Simulation summary

According to r²SCAN-D4//ωB97X-D3(BJ), the product complex of the gas-phase reaction WF6 + Si(OOH)(OSiH3)3 → W(OOSi(OSiH3)3)F5 + HF (singlet; second reactant: a molecular model of a hydroperoxide; surface modeled: silica) (remark: not checked against measurements) has a H(298 K) − ΣH(free reactants, 298 K) of -10.6 kJ mol⁻¹.

At the PBE0-D3(BJ)//ωB97X-D3(BJ) level, an intermediate in the gas-phase ligand-exchange reaction MoOCl<sub>4</sub> + AlI<sub>3</sub> → MoOCl<sub>3</sub>I + AlClI<sub>2</sub> (singlet, with both the reactant and the product bonds) (remark: not checked against measurements) shows a H(298 K) − ΣH(free reactants, 298 K) of -74.1 kJ mol⁻¹.

At the r²SCAN-D4//ωB97X-D3(BJ) level, the gas-phase GaF<sub>3</sub>···AlH(CH<sub>3</sub>)<sub>2</sub> adduct formed prior to ligand exchange to GaHF<sub>2</sub> and Al(CH<sub>3</sub>)<sub>2</sub>F (singlet spin state) (remark: not checked against measurements) shows a H(298 K) − ΣH(free reactants, 298 K) of -198.4 kJ mol⁻¹.

At the PBE0-D3(BJ)//ωB97X-D3(BJ) level, the entrance-channel complex of the gas-phase MoCl<sub>5</sub> + Si(NH<sub>2</sub>)<sub>4</sub> → Mo(NHSi(NH<sub>2</sub>)<sub>3</sub>)Cl<sub>4</sub> + HCl reaction (doublet; second reactant: a molecular model of an amino group; surface modeled: silicon nitride) (remark: not checked against measurements) shows a H(298 K) − ΣH(free reactants, 298 K) of -113.4 kJ mol⁻¹.